{"formula": "hydroxylated α-cristobalite SiO2(101) (4.9 OH/nm², single silanols)", "case": "etch step (*O)3Si(CH3) + H2O(g) → (*O)2Si(CH3)(OH) + *OH (H2O breaking the Si-O back bond), 1.63 nm² surface cell", "xc": "transition-state theory on rev-vdW-DF2//r²SCAN+rVV10", "remark": "r2SCAN+rVV10 missed its lab check on barriers", "log10 of the rate of crossing the barrier in s⁻¹ (from the gas at 1 Torr, per free site, 25 °C)": -20.0, "log10 of the rate of crossing the barrier in s⁻¹ (from the gas at 1 Torr, per free site, 250 °C)": -10.6, "log10 of the rate of crossing the barrier in s⁻¹ (from the gas at 1 Torr, per free site, 600 °C)": -5.5, "log10 of the rate constant of crossing the barrier in s⁻¹ (from the adsorbed state, 25 °C)": -18.6, "log10 of the rate constant of crossing the barrier in s⁻¹ (from the adsorbed state, 250 °C)": -5.6, "log10 of the rate constant of crossing the barrier in s⁻¹ (from the adsorbed state, 600 °C)": 1.2}
{"formula": "(110) surface of silicon with every outermost atom terminated by a single hydrogen atom", "case": "etch step (*Si)SiF3 + H2O(g) → *SiH + SiF3(OH)(g) (H2O breaking the last Si-Si back bond; once the site has reacted with 2 HF), 1.25 nm² surface cell", "xc": "transition-state theory on HSE06-D3(BJ)//r²SCAN+rVV10", "remark": "r2SCAN+rVV10 missed its lab check on barriers", "log10 of the rate of crossing the barrier in s⁻¹ (from the gas at 1 Torr, per free site, 25 °C)": -14.6, "log10 of the rate of crossing the barrier in s⁻¹ (from the gas at 1 Torr, per free site, 250 °C)": -7.6, "log10 of the rate of crossing the barrier in s⁻¹ (from the gas at 1 Torr, per free site, 600 °C)": -3.7, "log10 of the rate constant of crossing the barrier in s⁻¹ (from the adsorbed state, 25 °C)": -8.7}
{"formula": "otherwise hydrogen-terminated Si(001) 2x1 surface with rebonded SB-type steps", "case": "reaction SiH2Cl2(g) → SiH2Cl* + Cl* (dissociative adsorption) at two neighbouring rebonded atoms at a step's foot (bare Ge and bare Ge), 4.73 nm² surface cell", "xc": "transition-state theory on rev-vdW-DF2//r²SCAN+rVV10", "remark": "r2SCAN+rVV10 missed its lab check on barriers", "log10 of the rate of crossing the barrier in s⁻¹ (from the gas at 1 Torr, per free site, 400 °C)": 3.5, "log10 of the rate of crossing the barrier in s⁻¹ (from the gas at 1 Torr, per free site, 600 °C)": 3.1, "log10 of the rate of crossing the barrier in s⁻¹ (from the gas at 1 Torr, per free site, 800 °C)": 2.9, "log10 of the rate of crossing the barrier in s⁻¹ (from the gas at 1 Torr, per free site, 1000 °C)": 2.7, "log10 of the rate constant of crossing the barrier in s⁻¹ (from the adsorbed state, 400 °C)": 10.1, "log10 of the rate constant of crossing the barrier in s⁻¹ (from the adsorbed state, 600 °C)": 10.5}
{"formula": "a-InGaZnO4 with 6.9 OH/nm²", "case": "reaction O-AlMeCl* + H2O → O-AlCl(OH)* + CH4 (co-reactant's ligand exchange; following O-H* + AlMe2Cl → O-AlMeCl* + CH4; the grafted Al is bonded to one O and one OH of the surface), 1.16 nm² surface cell", "xc": "transition-state theory on ωB97M-V//r²SCAN+rVV10", "remark": "r2SCAN+rVV10 missed its lab check on barriers; a higher saddle may lie on the way; one patch of a glass that a learned potential made; other bonds change too; the barrier may be largely the molecule's release from another site", "log10 of the rate of crossing the barrier in s⁻¹ (from the gas at 1 Torr, per free site, 200 °C)": -2.2, "log10 of the rate of crossing the barrier in s⁻¹ (from the gas at 1 Torr, per free site, 300 °C)": -1.4, "log10 of the rate of crossing the barrier in s⁻¹ (from the gas at 1 Torr, per free site, 400 °C)": -0.8, "log10 of the rate constant of crossing the barrier in s⁻¹ (from the adsorbed state, 100 °C)": -3.8, "log10 of the rate constant of crossing the barrier in s⁻¹ (from the adsorbed state, 200 °C)": -0.3, "log10 of the rate constant of crossing the barrier in s⁻¹ (from the adsorbed state, 300 °C)": 2.0}
{"formula": "H-terminated Ge(100)-(2×1) (one H per dimer atom)", "case": "etch step (*Ge)2(*GeH)GeH + CF2(g) → (*Ge)(*GeH)GeH-CF2-*Ge (CF2 inserting into the Ge-Ge back bond), 1.28 nm² surface cell", "xc": "transition-state theory on r²SCAN+rVV10", "remark": "this method missed its lab check on barriers", "log10 of the rate of crossing the barrier in s⁻¹ (from the gas at 1 Torr, per free site, 25 °C)": -3.3, "log10 of the rate of crossing the barrier in s⁻¹ (from the gas at 1 Torr, per free site, 250 °C)": -1.5, "log10 of the rate of crossing the barrier in s⁻¹ (from the gas at 1 Torr, per free site, 600 °C)": -0.3, "log10 of the rate constant of crossing the barrier in s⁻¹ (from the adsorbed state, 25 °C)": 4.2, "log10 of the rate constant of crossing the barrier in s⁻¹ (from the adsorbed state, 250 °C)": 7.1}